Simulation summary

tetragonal Al₂SiS in I-42d, No. 122, temperature: 300; DFT (r2SCAN); lattice thermal conductivity along c at 300 K by the Boltzmann equation in r2SCAN 23.77 W/(m K)